Computed values

Sr2Bi2O5 (P21/m), evaluated at temperature T = 600 K by r²SCAN -> phonon frequency at which cumulative κ_lat reaches 50% of the total 34 cm⁻¹, phonon frequency at which cumulative κ_lat reaches 90% of the total 130 cm⁻¹